SrCuSn2Si (I4mm), on the lattice of SrPtSn2Si by PET-OMat-S (machine-learned potential) (remark: without LO-TO splitting) → highest optical phonon frequency at Γ 298 cm-1